Calculated properties

We ran r2SCAN+SOC on GaAl5 (space group C2, No. 5) (remark: doubtful: the cell and its end members may not have kept one structure) and found that its enthalpy of mixing ΔH_mix with respect to pure R-3m gallium and R-3m aluminum is -34.02 meV atom⁻¹.
We ran DFT-r2SCAN on Ga11Al (space group Cm, No. 8) (remark: doubtful: the cell and its end members may not have kept one structure) and found that its enthalpy of mixing ΔH_mix with respect to pure R-3m gallium and R-3m aluminum is -2.810 meV atom⁻¹.